First-principles data

| Crystal | Symmetry | Theory | Density of states within about 0.2 eV of the Fermi level [states/eV per atom] | Mean Fermi velocity [10⁵ m/s] |
|---|---|---|---|---|
| ZrHfRu | No. 107 | WC | 1.004 | 3.133 |